C22H20B2F8N4 (space group P-1) by r²SCAN+rVV10 -> principal component of the electric field gradient at the boron site 0.071 ×10²¹ V/m², quadrupole asymmetry parameter for boron 0.26, absolute value of eQV_zz/h at the boron nucleus 0.070 MHz, highest zero-field quadrupole resonance frequency of the B nuclei 0.035 MHz
monoclinic Zr₂CrIn₂Se₆ (space group C2/m, No. 12) by r²SCAN+rVV10 -> principal component of the electric field gradient at the indium site -3.28 ×10²¹ V/m², quadrupole asymmetry parameter for indium 0.32, absolute value of eQV_zz/h at the indium nucleus 61.2 MHz, highest zero-field quadrupole resonance frequency of the In nuclei 10.1 MHz, principal component of the electric field gradient at the chromium site 5.12 ×10²¹ V/m², quadrupole asymmetry parameter for chromium 0.30
hexagonal Ta₃Se₄ (space group P6₃/m, No. 176) by r2SCAN meta-GGA -> principal component of the electric field gradient at the tantalum site -6.56 ×10²¹ V/m², quadrupole asymmetry parameter for tantalum 0.68, absolute value of eQV_zz/h at the tantalum nucleus 503 MHz, highest zero-field quadrupole resonance frequency of the Ta nuclei 102 MHz
orthorhombic IrRh₄Ti (space group Cmmm, No. 65) by r2SCAN meta-GGA -> principal component of the electric field gradient at the titanium site 0.62 ×10²¹ V/m², quadrupole asymmetry parameter for titanium 0.34, absolute value of eQV_zz/h at the titanium nucleus 3.69 MHz, highest zero-field quadrupole resonance frequency of the Ti nuclei 0.781 MHz
Tb2RhSi3 (space group P63/mmc) by r2SCAN meta-GGA -> principal component of the electric field gradient at the rhodium site 11.3 ×10²¹ V/m², quadrupole asymmetry parameter for rhodium 0.00, principal component of the electric field gradient at the silicon site -1.93 ×10²¹ V/m², quadrupole asymmetry parameter for silicon 0.44
LiTlTeSe3 (space group Cmcm) by r²SCAN+rVV10 -> principal component of the electric field gradient at the lithium site 0.04 ×10²¹ V/m², quadrupole asymmetry parameter for lithium 0.98, absolute value of eQV_zz/h at the lithium nucleus 0.039 MHz, highest zero-field quadrupole resonance frequency of the Li nuclei 0.022 MHz, principal component of the electric field gradient at the thallium site -4.77 ×10²¹ V/m², quadrupole asymmetry parameter for thallium 0.61
monoclinic Li₂Fr₂P₂S₆ (space group C2/m, No. 12) by r²SCAN+rVV10 -> principal component of the electric field gradient at the francium site 16.7 ×10²¹ V/m², quadrupole asymmetry parameter for francium 0.22, principal component of the electric field gradient at the lithium site 0.181 ×10²¹ V/m², quadrupole asymmetry parameter for lithium 0.89, absolute value of eQV_zz/h at the lithium nucleus 0.175 MHz, highest zero-field quadrupole resonance frequency of the Li nuclei 0.098 MHz
orthorhombic In₂MgCa₃ (space group Cmmm, No. 65) by r2SCAN meta-GGA -> principal component of the electric field gradient at the magnesium site -0.44 ×10²¹ V/m², quadrupole asymmetry parameter for magnesium 0.20, absolute value of eQV_zz/h at the magnesium nucleus 2.12 MHz, highest zero-field quadrupole resonance frequency of the Mg nuclei 0.631 MHz, principal component of the electric field gradient at the indium site 2.76 ×10²¹ V/m², quadrupole asymmetry parameter for indium 0.54
monoclinic WZnBaF₇ (space group P2₁/c, No. 14) by r²SCAN+U -> principal component of the electric field gradient at the barium site -5.18 ×10²¹ V/m², quadrupole asymmetry parameter for barium 0.91, absolute value of eQV_zz/h at the barium nucleus 29.6 MHz, highest zero-field quadrupole resonance frequency of the Ba nuclei 16.7 MHz, principal component of the electric field gradient at the zinc site -3.86 ×10²¹ V/m², quadrupole asymmetry parameter for zinc 0.37
triclinic C₁₄H₁₃ClN₂PdS (space group P1̄, No. 2) by r²SCAN+rVV10 -> principal component of the electric field gradient at the sulfur site -21.3 ×10²¹ V/m², quadrupole asymmetry parameter for sulfur 0.69, absolute value of eQV_zz/h at the sulfur nucleus 35.7 MHz, highest zero-field quadrupole resonance frequency of the S nuclei 19.2 MHz, principal component of the electric field gradient at the chlorine site 15.2 ×10²¹ V/m², quadrupole asymmetry parameter for chlorine 0.36
orthorhombic PdY₂La (space group Pnma, No. 62) by r2SCAN meta-GGA -> principal component of the electric field gradient at the palladium site 15.0 ×10²¹ V/m², quadrupole asymmetry parameter for palladium 0.51, absolute value of eQV_zz/h at the palladium nucleus 240 MHz, highest zero-field quadrupole resonance frequency of the Pd nuclei 68.7 MHz
Mg3AgBi (space group P21/m) by r2SCAN meta-GGA -> principal component of the electric field gradient at the silver site 9.09 ×10²¹ V/m², quadrupole asymmetry parameter for silver 0.24, principal component of the electric field gradient at the bismuth site 31.5 ×10²¹ V/m², quadrupole asymmetry parameter for bismuth 0.14, absolute value of eQV_zz/h at the bismuth nucleus 321 MHz, highest zero-field quadrupole resonance frequency of the Bi nuclei 53.5 MHz